* Ta2WAl in P4/mmm: DFT (PBEsol) bulk modulus B0 207 GPa
* In2Ga2AlP5 in I-4m2: PET-OMAD-S (machine-learned potential) bulk modulus B0 73 GPa